Within a mean-field microkinetic model on optB88-vdW//rev-vdW-DF2 (worse than guessing on published processes), thermal ALD of CoAl on Al/Co-terminated CoAl(110) from Co(EtCp)2, then Al(N(CH3)2)3, then H2 (doses: 10 Pa for 2 s then 100 Pa for 10 s then 100 Pa for 10 s, with 5 s purges) (remark: this model missed its lab check; the model has no sink for the precursor's carbon, so any that stays limits growth; the cycles deposit an excess of the co-reactant's metal, with solid Al4C3 favoured) is found to have a net number of Co atoms deposited per unit area per cycle at 400 °C of 0.034 atoms/nm².

Within a mean-field microkinetic model on optB88-vdW//rev-vdW-DF2 (worse than guessing on published processes), thermal ALD of Co on Co(0001) from Co(Me-amd)2, then HCOOH (doses: 10 Pa for 2 s then 100 Pa for 10 s, with 5 s purges, Me-amd: N,N'-dimethylacetamidinate) (remark: this model missed its lab check; the model has no sink for the precursor's carbon, so any that stays limits growth; saturation is unsure, as dense layers rebuild the surface; no growth of Co, with solid C favoured; that may be false, as this functional puts deposition too far uphill) is found to have a net number of Co atoms deposited per unit area per cycle at 100 °C of 0.00 atoms/nm² and a net number of Co atoms deposited per unit area per cycle at 200 °C of 0.00 atoms/nm².

thermally activated (plasma-free) ALD of CoSi2 on CoSi2(110) exposing both Co and Si, half-cycles in the order CoH(PF3)4, SiH3CH3 (doses: 10 Pa for 2 s then 100 Pa for 10 s, with 5 s purges) was studied in a mean-field microkinetic model on r2SCAN+rVV10//rev-vdW-DF2 (worse than guessing on published processes) (remark: this model missed its lab check; growth from the precursor alone may be false; some by-products' volatility is assumed; saturation is unsure, as dense layers rebuild the surface; no growth of CoSi2, with solid C favoured; that may be false, as this functional puts deposition too far uphill), where its net number of Co atoms deposited per unit area per cycle at 400 °C equals 0.00 atoms/nm² and its net number of Si atoms deposited per unit area per cycle at 400 °C equals 0.00 atoms/nm².

Within a mean-field microkinetic model on r2SCAN+rVV10//rev-vdW-DF2 (worse than guessing on published processes), CoSi growth by thermal ALD from cobalt acetylacetonate, Co(acac)2, followed by SiH4 and finally H2 on a CoSi(100) surface terminated by both Co and Si (doses: 10 Pa for 2 s then 100 Pa for 10 s then 100 Pa for 10 s, with 5 s purges, acac: acetylacetonate) (remark: this model missed its lab check; growth from the precursor alone may be false; the model has no sink for the precursor's carbon, so any that stays limits growth; the precursor may be bound too weakly, as this method favours another spin; the slab's lower magnetic state isn't used; no growth of CoSi; that may be false, as this functional puts deposition too far uphill) is found to have a net number of Co atoms deposited per unit area per cycle at 200 °C of 0.00 atoms/nm² and a net number of Si atoms deposited per unit area per cycle at 200 °C of 0.00 atoms/nm².